We ran r²SCAN on Al6Pd4La (#187) and found that its states at the Fermi level is 0.38 per eV per atom.

We ran r²SCAN on GaRh4La2Ge3 (#115) and found that its states at the Fermi level is 0.67 per eV per atom.

When Ga2CoFe (#139) is calculated with r²SCAN, the states at the Fermi level is 0.29 per eV per atom.

We ran r²SCAN on Al4Pt4Th3 (#71) and found that its states at the Fermi level is 0.58 per eV per atom.

When Sn2Au7Ge2 (#12) is calculated with r²SCAN, the states at the Fermi level is 0.37 per eV per atom.

When Pt2LaSr3 (#12) is calculated with r²SCAN, the states at the Fermi level is 0.56 per eV per atom.

When Y4HfCo5 (P4/mmm) is calculated with r²SCAN, the states at the Fermi level is 0.41 per eV per atom.

When Ru7Sc4Si6 (#229) is calculated with r²SCAN, the states at the Fermi level is 0.60 per eV per atom.